Calculations on tetragonal Hf2Ge (I4/mcm) with DFT-r2SCAN yield a lattice parameter along the a axis of 6.584 Å, a c-axis length of 5.286 Å, a crystal density of 12.45 g/cm3, a mean nearest-neighbour distance of 2.760 Å and a separation of the closest pair of atoms of 2.643 Å. In the lab, Hf2Ge (I4/mcm) shows a = 6.58, c = 5.37 Å (CuAl2 type).

With DFT-PBEsol, we obtain for a substitutional Mn impurity at the Ru site in cubic LaYRu4 (F-43m) (1/16 substitution) a DOS within ~0.4 eV of EF of 1.266 states/eV per atom, a near-EF spin polarization of -0.75 % and a largest on-site spin moment of 2.925 μB.

With WC, we obtain for tetragonal Sc6CuAuAl4 (I4/mmm) (remark: doubtful: it includes the strain energy of another functional's geometry) a ΔHf of -0.49 eV/atom.

With r2SCAN+SOC, we obtain for a substitutional Mo impurity at the Nb site (14-fold site) in tetragonal Ta4Nb3V (P4/mmm) (1/12 substitution) a substitutional energy of -0.36 eV.